Hf6RuIn2 (P-62m), Ga_In defect, 1 of 6 replaced by PBEsol → D(E) averaged from about 0.4 eV below to about 0.4 eV above E_F 1.009 states/eV per atom
CoAlSi (F-43m), Cu substituting for Co, 1 in 8 by LDA → D(E) averaged from about 0.4 eV below to about 0.4 eV above E_F 0.564 states/eV per atom
Sc4AuAg2In (R-3m), v_Au⁰ defect, calculated in a cell of 32 atoms by AM05 → D(E) averaged from about 0.4 eV below to about 0.4 eV above E_F 0.996 states/eV per atom
BaZn3Ga (I4mm), neutral Ba vacancy, 25-atom cell by HSE06 → D(E) averaged from about 0.4 eV below to about 0.4 eV above E_F 0.442 states/eV per atom
ordered Hf0.25Ti0.75Ge0.5Si1.5 (C2), v_Ge⁰ defect (10-fold site), calculated in a cell of 36 atoms by PBEsol → D(E) averaged from about 0.4 eV below to about 0.4 eV above E_F 0.441 states/eV per atom
Mg2Ag3In (Cmmm), Ga_In defect, 16.7% Ga doping by r2SCAN → D(E) averaged from about 0.4 eV below to about 0.4 eV above E_F 0.231 states/eV per atom
Ti2WCo (P4/mmm), v_Co⁰ defect, calculated in a cell of 32 atoms by PBEsol → D(E) averaged from about 0.4 eV below to about 0.4 eV above E_F 0.921 states/eV per atom, largest atomic spin magnetic moment 0.000 μ_B
TiTaNb2C3 (R3m) by MGGAC → D(E) averaged from about 0.4 eV below to about 0.4 eV above E_F 0.396 states/eV per atom